DFT (r2SCAN) run on Cu₃Ga₄PdY₂ in P4̄m2 finished: distance between the nearest copper and gallium atoms = 2.37 Å, distance between the nearest palladium and gallium atoms = 2.47 Å, distance between the nearest yttrium and copper atoms = 3.12 Å
DFT (r2SCAN) run on Al₃ClNa₄O₂₄Si₉ in P1 finished: distance between the nearest silicon and oxygen atoms = 1.60 Å, distance between the nearest aluminum and oxygen atoms = 1.72 Å, distance between the nearest sodium and oxygen atoms = 2.35 Å, distance between the nearest sodium and chlorine atoms = 2.87 Å
DFT (r2SCAN) run on Ga₂GeTa₅ in I4/mcm finished: smallest germanium–germanium separation d_min = 2.56 Å, smallest tantalum–tantalum separation d_min = 2.56 Å, distance between the nearest tantalum and gallium atoms = 2.70 Å
DFT (r2SCAN) run on V5NiPd4 in P4/mmm finished: distance between the nearest vanadium and nickel atoms = 2.55 Å, smallest palladium–palladium separation d_min = 2.69 Å, smallest vanadium–vanadium separation d_min = 2.69 Å
r2SCAN+rVV10 run on GaLa₃O in C2/m finished: distance between the nearest lanthanum and oxygen atoms = 2.37 Å, smallest gallium–gallium separation d_min = 2.71 Å, distance between the nearest lanthanum and gallium atoms = 3.08 Å
DFT (r2SCAN) run on Y8PtSe3S4 in R-3m finished: distance between the nearest yttrium and sulfur atoms = 2.76 Å, distance between the nearest yttrium and platinum atoms = 2.79 Å, distance between the nearest yttrium and selenium atoms = 2.89 Å
r2SCAN+rVV10 run on C₁₄H₁₄I₂N₂O₂Pt in P2₁/c finished: distance between the nearest hydrogen and carbon atoms = 1.08 Å, distance between the nearest carbon and oxygen atoms = 1.22 Å, distance between the nearest nitrogen and carbon atoms = 1.34 Å, smallest carbon–carbon separation d_min = 1.38 Å, distance between the nearest nitrogen and platinum atoms = 2.02 Å, distance between the nearest platinum and iodine atoms = 2.62 Å
r2SCAN+rVV10 run on KHgOCl in Pmma finished: distance between the nearest mercury and oxygen atoms = 2.01 Å, distance between the nearest potassium and oxygen atoms = 2.61 Å, distance between the nearest potassium and chlorine atoms = 3.09 Å